Within r2SCAN, Sr2Sb2O2S3 (C2/m) (-2.4% biaxial strain parallel to (001)) is found to have an E_strain of 9.571 meV/atom and an average of the two in-plane principal stresses (tension taken as positive) of -3.025 GPa. Within PET-MAD-S 1.6 (machine-learned potential), calcium magnesium oxide (Pmmn) (+2.4% biaxial strain parallel to (001)) is found to have an atomic volume of 12 Å³ per atom. CdZn3Se3Te (Cm) (-1.5% uniaxial strain along [001]) was studied in HSE06, where its lattice parameter a equals 15.56 angstrom, its unit-cell parameter b equals 4.188 angstrom, its unit-cell edge length c equals 7.141 angstrom, its mass per unit volume equals 5.406 g/cm³, its average nearest-neighbor distance ⟨d_NN⟩ equals 2.529 angstrom and its shortest bond length from Te to its first coordination sphere equals 2.595 angstrom. AgCd2AlO4 (I-42m) was studied in rSCAN (remark: doubtful: it includes the strain energy of another functional's geometry), where its heat of formation equals -1.7 eV per atom. Within SCAN, TiZrTaSe6 (P3m1) (-0.75% biaxial strain parallel to (0001)) is found to have a mean density of states in a window of roughly ±0.2 eV centred on E_F of 0.361 states/eV per atom. Within r2SCAN, Mg2SeS (P4/nmm) (2:2 superlattice) is found to have an average lattice thermal conductivity at 300 K of 7.151 W m-1 K-1, a 300 K lattice thermal conductivity (LTC) transverse to the c axis of 7.814 W m-1 K-1, a c-axis κ_lat at 300 K of 5.824 W m-1 K-1 and a mean phonon thermal conductivity κ_ph at 300 K, excluding phonon-isotope scattering of 7.315 W m-1 K-1. FeNi7 (Fm-3m) was studied in PBEsol, where its atomic volume equals 10 Å³ per atom. Within PET-OMat-S (machine-learned potential), YWN3 (Pm) (+2.4% biaxial strain parallel to (001)) is found to have an E_strain of 11.40 meV/atom and an average of the two in-plane principal stresses (tension taken as positive) of 4.670 GPa. ScPtSn (P6_3mc) was studied in PBEsol, where its lowest optical phonon frequency at Γ (imaginary shown as negative) equals 66.66 cm-1, its basal-plane resistivity due to electron-phonon scattering at 300 K equals 46.17 micro-ohm cm, its c-axis electron-phonon resistivity at 300 K equals 42.50 micro-ohm cm, its electron-phonon coupling constant λ equals 0.702 and its electron mean free path (EMFP) at 300 K equals 3.786 nm. Within r2SCAN, CuRhPt2Al4 (P4mm) is found to have a calculated VBM–CBM gap of 0.0 eV. Within r2SCAN, MgHgSn2As4 (I-4) is found to have an atomic volume of 28 Å³ per atom. Within r2SCAN, MgZn3O4 (Cmmm) is found to have an average lattice thermal conductivity at 300 K of 9.903 W m-1 K-1 and a mean phonon thermal conductivity κ_ph at 300 K, excluding phonon-isotope scattering of 10.02 W m-1 K-1.